DFT results

r2SCAN run on K2TeBr4I2 [I4/m, No. 87], (001) in-plane biaxial strain of +3%, no out-of-plane cell relaxation finished: static dielectric constant = 10
HSE06 run on Al6GaP4As3 [R3m] finished: computed smallest direct gap = 2.592 eV
LDA run on KSnSe2S [P-1] finished: volume = 28 Å³ per atom
PET-OMat-S (machine-learned potential) run on Pt3IrSi2 [Cm, No. 8] (remark: without LO-TO splitting) finished: highest zone-center phonon frequency = 369 cm⁻¹
HSEsol run on BaSbAs [Amm2, No. 38], under 1.5 GPa finished: computed band gap = 0.0 eV
r2SCAN run on Sn2Si3C4Ge [R3m], at 1.5 GPa finished: density of states within about 0.2 eV of the Fermi level = 0.096 states/eV per atom
r2SCAN run on LaCuGa2Al [Imm2], on the lattice of LaPtGa2Al finished: density of states within about 0.2 eV of the Fermi level = 0.271 states/eV per atom, Drude plasma energy (mean over directions) = 4.415 eV, resistivity times mean free path, ρλ (mean over directions) = 19.10 10⁻¹⁶ Ω m²
MACE-MPA-0 (machine-learned potential) run on Ca3Ag2Ge [P4/mmm, No. 123] finished: volume = 25 Å³ per atom
MACE-MPA-0 (machine-learned potential) run on KZn2GaSe4 [I-4, No. 82] finished: formation energy = -0.7 eV per atom
HSE06 run on AlGa2P2Sb [Cm, No. 8], (100)-plane biaxial strain: -2% finished: computed smallest direct gap = 1.179 eV
r2SCAN-L run on PbSnSSe [P2/m, No. 10] finished: formation energy = -0.5 eV per atom
rev-vdW-DF2 run on Pb4CGe3 [P-4m2, No. 115], (001)-plane biaxial strain: +3% finished: volume = 30 Å³ per atom